Sc(OH)I2·5H2O [P-1, no. 2] was studied in r2SCAN+rVV10, where its me* (7° from [1−10]) equals 6.9 mₑ, its me* (15° from [11−1]) equals 17 mₑ and its me* (15° from [101]) equals 18 mₑ. CsPH2Cl8 [P-1, no. 2] was studied in r2SCAN+rVV10, where its me* (16° from [001]) equals 1.8 mₑ, its me* (12° from [1−10]) equals 2.7 mₑ and its me* (16° from [110]) equals 7.2 mₑ.